crystal, space group, functional, density of states within about 0.2 eV of the Fermi level [states/eV per atom], mean Fermi velocity [10⁵ m/s]
orthorhombic Ni3Ir intermetallic, Immm, PBEsol, 1.783, 1.968